First-principles data

- wurtzite-type GaN with magnesium substituted on 33.3% and niobium on 16.7% of the cation sites, unstressed, disorder represented by a single Ga₂₄Mg₁₆Nb₈N₄₈ quasirandom cell: LDA (remark: not checked against measurements) square of the thickness-mode electromechanical coupling factor kt 14.5 %
- β-Si3N4 (space group P63/m), interstitial Ir, net spin 1 μB at charge 0 and 0 μB at charge -1: HISS (remark: the carrier changes its orbital on the way; from an extrapolated curve; such barriers missed their lab check, and real ones can be far lower) classical hole-capture energy barrier from the crossing of the configuration-coordinate curves, initial charge -1 1.40 eV
- a-SiO₂ (4.1 OH/nm²) after the reaction O-H* + Mo(NtBu)2(NMe2)2 → O-Mo(NtBu)2(NMe2)* + HNMe2, reaction Mo(NtBu)2(NMe2)* + H2 → MoH(NtBu)(NHtBu)(NMe2)*, cell footprint 1.45 nm², gas pressure set to 10 Pa: transition-state theory on optB88-vdW//r2SCAN+rVV10 (remark: not checked against measurements; one patch of a glass that a learned potential made; the slab has a lower form; with estimated vibrations) common logarithm of the forward reaction rate coefficient (per second, from the adsorbed state) at 250 °C -4.3
- H⁺ dissociation from aqueous [TeO(OH)₅]⁻ to form [TeO₂(OH)₄]²⁻: ωB97M-V/C-PCM//B3LYP-D4 with no outer waters and a literature proton hydration energy (remark: the same calculation in ωB97M-V/SMD missed its lab check) acid dissociation exponent at 25 °C 19.2